First-principles data

Crystal & Space group & Functional & Cell volume per atom [Å^3/atom] \\
\hline
BaSiO3 & P212121 & r2SCAN+rVV10 & 15.8 \\